First-principles data

According to r²SCAN, BaPtGaSnGe [Amm2] (2 + 2 superlattice) has a mass density of 8.386 g/cm3, an average nearest-neighbor distance ⟨dNN⟩ of 2.731 Å, an a-axis length of 13.31 Å, a b of 6.639 Å, a length of lattice vector c of 10.64 Å and an average bond length from Sn to its 4 closest atoms of 2.806 Å. At the GGA-PBEsol level, Ti₄ZnRh [#129] ((2+2) SL) shows a mean density of states in a window of roughly ±0.4 eV centred on EF of 0.734 states/eV per atom. According to rev-vdW-DF2, Po3As2 [R-3m] has an enthalpy of formation of 0.1 eV/atom. According to r²SCAN, Sc2C3N6 [C2/m] has a volume per atom of 11 Å3/atom.